[r2SCAN+rVV10 shifted to the HSE06 gap] PuTl3Sb2S6 [P-1]: theoretical absorption onset relative to the band gap = 0.73 eV, absorption threshold for vertical transitions at α = 10 μm⁻¹ = 2.83 eV, direct absorption coefficient at 589 nm = 0.68 per μm, ideal solar cell efficiency for a 0.5 μm thick absorber with direct absorption only = 12.6 %